DFT results

hybrid DFT (HSE06) run on tetragonal Sn2ZrSc3 in P-4m2, #115 finished: density of electronic states g(E) within roughly 0.2 eV on either side of the Fermi level = 0.662 states/eV per atom
DFT (PBEsol) run on trigonal Al2MgSi2 in P-3m1, #164 finished: density of electronic states g(E) within roughly 0.2 eV on either side of the Fermi level = 0.190 states/eV per atom
hybrid DFT (HSE06) run on orthorhombic tantalum monocarbide in Cmcm, #63 finished: density of electronic states g(E) within roughly 0.2 eV on either side of the Fermi level = 0.215 states/eV per atom, mean Fermi velocity ⟨vF⟩ = 8.910 10⁵ m/s
DFT (PBEsol) run on orthorhombic Al3Ni5 in Cmmm, #65, +2% (100) biaxial strain finished: density of electronic states g(E) within roughly 0.2 eV on either side of the Fermi level = 0.526 states/eV per atom, strain energy = 4.420 meV/atom, average in-plane normal stress (+ tensile, − compressive) = 2.339 GPa
DFT (r2SCAN) run on HfAu2 in P6/mmm finished: density of electronic states g(E) within roughly 0.2 eV on either side of the Fermi level = 0.441 states/eV per atom, mean Fermi velocity ⟨vF⟩ = 6.648 10⁵ m/s
r²SCAN+SOC run on rhombohedral VSiC2 in R3m, #160 finished: density of electronic states g(E) within roughly 0.2 eV on either side of the Fermi level = 0.488 states/eV per atom, mean Fermi velocity ⟨vF⟩ = 2.661 10⁵ m/s
AM05 run on SnGeSi6 in P3m1 finished: density of electronic states g(E) within roughly 0.2 eV on either side of the Fermi level = 0.083 states/eV per atom
DFT (r2SCAN) run on orthorhombic PdNiV4 in Cmmm, #65 finished: density of electronic states g(E) within roughly 0.2 eV on either side of the Fermi level = 0.992 states/eV per atom